Calculated properties

1. C1 Hf2 N2 Ti1 in I4/mmm, No. 139: DFT (LDA) average DOS within approximately ±0.2 eV of the Fermi level 0.275 states/eV per atom
2. Ca1 Co2 Sb1 Si1 in I4mm, No. 107, (001) in-plane biaxial strain of +2.4%, no out-of-plane cell relaxation: DFT (LDA) average DOS within approximately ±0.2 eV of the Fermi level 0.777 states/eV per atom
3. Mo1 Nb1 Ta1 W1 in I4/mmm, No. 139, under biaxial strain of -1.5% in the (001) plane: r2SCAN+SOC average DOS within approximately ±0.2 eV of the Fermi level 0.603 states/eV per atom, ΔE vs. the undeformed cell 9.836 meV/atom, mean in-plane stress (negative in compression) -6.394 GPa
4. Ga5 Pd1 Sc1 in P4/mmm, No. 123: DFT-r2SCAN average DOS within approximately ±0.2 eV of the Fermi level 0.312 states/eV per atom
5. Ga1 Ge2 Y1 in P4/mmm, No. 123: MS-B86bl average DOS within approximately ±0.2 eV of the Fermi level 0.350 states/eV per atom
6. Hf3 In1 Zn2 in P4/mmm, No. 123, -0.5% uniaxial strain parallel to [001]: rSCAN average DOS within approximately ±0.2 eV of the Fermi level 0.741 states/eV per atom
7. Cu1 Sn2 in C2/c, No. 15: DFT-r2SCAN average DOS within approximately ±0.2 eV of the Fermi level 0.403 states/eV per atom, intraband plasma frequency ωp (isotropic average) 7.301 eV, direction-averaged ρλ 10.47 10⁻¹⁶ Ω m²
8. Hf2 Mo3 Pt1 in R-3m, No. 166: DFT-HSE06 average DOS within approximately ±0.2 eV of the Fermi level 0.698 states/eV per atom, Hill shear modulus 70.34 GPa, VRH-averaged elastic modulus E 190.6 GPa, C11 319.2 GPa, C12 193.3 GPa, C13 147.3 GPa
9. Au2 Cu4 Pt1 in I4/mmm, No. 139: vdW-DF-cx average DOS within approximately ±0.2 eV of the Fermi level 0.316 states/eV per atom
10. Al1 As3 In4 N2 in R3m, No. 160, fixed Ga4AlN2As3 cell: SCAN+rVV10 average DOS within approximately ±0.2 eV of the Fermi level 0.105 states/eV per atom
11. Pt2 S3 Se3 Ta1 in P3m1, No. 156, -1.6% uniaxial strain parallel to [1-100]: HSE06+D3(BJ) average DOS within approximately ±0.2 eV of the Fermi level 0.191 states/eV per atom, ΔE vs. the undeformed cell 2.041 meV/atom, stress along the uniaxial loading direction (positive for tension) -2.255 GPa
12. AlB2-type CaSi2, at p = 10 GPa: DFT-r2SCAN average DOS within approximately ±0.2 eV of the Fermi level 0.442 states/eV per atom, average band velocity magnitude at EF 6.481 10⁵ m/s
13. Rh3Ag2Sb in P-3m1: r2SCAN-L average DOS within approximately ±0.2 eV of the Fermi level 0.864 states/eV per atom
14. Ta5 W1 in P-3m1, No. 164, at p = 16 GPa: DFT (LDA) average DOS within approximately ±0.2 eV of the Fermi level 0.968 states/eV per atom
15. Ti2Mo in I4/mmm: DFT-PBEsol average DOS within approximately ±0.2 eV of the Fermi level 1.640 states/eV per atom, average band velocity magnitude at EF 2.656 10⁵ m/s
16. CrFe4Cu in F-43m: DFT-r2SCAN average DOS within approximately ±0.2 eV of the Fermi level 0.770 states/eV per atom, spin polarization near the Fermi level -36.17 %, maximum site-projected spin moment 3.378 Bohr magnetons
17. Ge1 Mo1 Y1 in P4/nmm, No. 129: WC average DOS within approximately ±0.2 eV of the Fermi level 0.827 states/eV per atom, spin polarization near the Fermi level -12.55 %, maximum site-projected spin moment 0.041 Bohr magnetons
18. MgY2Au in P4/mmm: LDA+SOC average DOS within approximately ±0.2 eV of the Fermi level 0.911 states/eV per atom, average band velocity magnitude at EF 3.185 10⁵ m/s
19. trigonal BaSi2, at p = 1 GPa: DFT-r2SCAN average DOS within approximately ±0.2 eV of the Fermi level 0.292 states/eV per atom, average band velocity magnitude at EF 5.721 10⁵ m/s, Hill shear modulus 42.96 GPa, VRH-averaged elastic modulus E 103.9 GPa, C11 128.0 GPa, C12 35.96 GPa
20. NiP2 in Pnnm: mBEEF average DOS within approximately ±0.2 eV of the Fermi level 0.161 states/eV per atom
21. Ge1 Sb2 Se2 Te2 in R-3m, No. 166, under biaxial strain of +2% in the (10-10) plane: DFT (LDA) average DOS within approximately ±0.2 eV of the Fermi level 0.155 states/eV per atom, ΔE vs. the undeformed cell 6.342 meV/atom, mean in-plane stress (negative in compression) 1.823 GPa
22. Al2 Nb1 W5 in P-4m2, No. 115: optB88-vdW average DOS within approximately ±0.2 eV of the Fermi level 0.310 states/eV per atom
23. Y4Al2O in I4/mmm, on the lattice of Y4In2O: DFT-HSE06 (remark: doubtful: the average over energy may be far from the value at the Fermi level itself, and can even change the other way) average DOS within approximately ±0.2 eV of the Fermi level 0.247 states/eV per atom
24. BaSrAuAg in F-43m: DFT-PBEsol average DOS within approximately ±0.2 eV of the Fermi level 0.713 states/eV per atom, average band velocity magnitude at EF 5.207 10⁵ m/s, Hill shear modulus 15.77 GPa, VRH-averaged elastic modulus E 41.25 GPa, C11 55.80 GPa, C12 25.81 GPa